With PBEsol on rescaled r²SCAN geometries, we obtain for H trapped at a vacancy of Zr in ZrB2 (P6/mmm) (H next to 1 B) (remark: not checked against measurements) a binding energy E_b between the vacancy and the H interstitial (zero-point vibrations omitted, positive if binding is favourable) of 1.21 eV and a H–vacancy binding energy (relative to interstitial H, positive for attraction, with r2SCAN ZPE correction) of 1.25 eV.